Calculated properties

crystal, symmetry, system, functional, density of electronic states g(E) within roughly 0.4 eV on either side of the Fermi level [states/eV per atom]
ZrNiB4, Cmmm, "Co substituting for Ni, 1 in 4", r2SCAN+rVV10, 0.294